First-principles data

Sn<sub>3</sub>RuSr (100) [No. 107], film 9.6 angstroms in thickness | r2SCAN | mean nearest-neighbour (NN) spacing 2.756 Å | slab thickness between the outermost nuclei 7.529 Å | minimum distance between any two atoms 2.550 Å
GaPd<sub>2</sub>Ca<sub>2</sub> (010) [No. 15], film 5.6 angstroms in thickness | r2SCAN | mean nearest-neighbour (NN) spacing 2.648 Å | slab thickness between the outermost nuclei 4.426 Å | minimum distance between any two atoms 2.474 Å
sodium peroxide (100) [No. 71], film 12.5 angstroms in thickness | HSE06 | mean nearest-neighbour (NN) spacing 1.893 Å | slab thickness between the outermost nuclei 10.52 Å | minimum distance between any two atoms 1.476 Å
SnCo<sub>2</sub>Zr<sub>2</sub> (100) [No. 65], film 3.9 angstroms in thickness | r2SCAN | mean nearest-neighbour (NN) spacing 2.463 Å | slab thickness between the outermost nuclei 1.921 Å | minimum distance between any two atoms 2.439 Å
YSc4Pd5 [P4/mmm], (101) surface, 13.0 Å film | r2SCAN | mean nearest-neighbour (NN) spacing 2.766 Å | slab thickness between the outermost nuclei 12.01 Å | minimum distance between any two atoms 2.660 Å
Y3Ru2Zn [P4/mmm], (101) surface, 12.9 Å film | r2SCAN | mean nearest-neighbour (NN) spacing 2.820 Å | slab thickness between the outermost nuclei 11.43 Å | minimum distance between any two atoms 2.647 Å
In<sub>3</sub>Rh<sub>2</sub> (0001) [No. 164], film 16.4 angstroms in thickness | r2SCAN | mean nearest-neighbour (NN) spacing 2.725 Å | slab thickness between the outermost nuclei 14.81 Å | minimum distance between any two atoms 2.714 Å
magnesium bismuthide (0001) [No. 167], film 17.2 angstroms in thickness | r2SCAN | mean nearest-neighbour (NN) spacing 2.881 Å | slab thickness between the outermost nuclei 17.43 Å | minimum distance between any two atoms 2.784 Å